First-principles data

At the HSE06 on r2SCAN geometries level, an In atom (neighbours O at 2.05, 2.05, 2.13, 2.33 and 2.34 Å; nearest metal Zn at 2.91 Å; 7.47 Å from the defect) at an O vacancy holding one H (charge 0; as H on metal; the missing O was bonded to 1 In, 1 Ga and 1 Zn; nearest metals Zn at 1.4 Å, Ga at 2.0 Å, In at 3.0 Å, In at 3.2 Å and Ga at 3.3 Å) in amorphous InGaZnO4 (cooled at 270 K/ps) (remark: a learned potential made the glass; it may ionize in a larger cell; this form is never the stable one in HSE06) shows an atomic s spin population ρs in the PAW sphere of 0.004 electrons, a p-electron spin moment of the atom within its PAW sphere of 0.001 electrons and a d-projected spin population within the atomic PAW sphere of 0.000 electrons.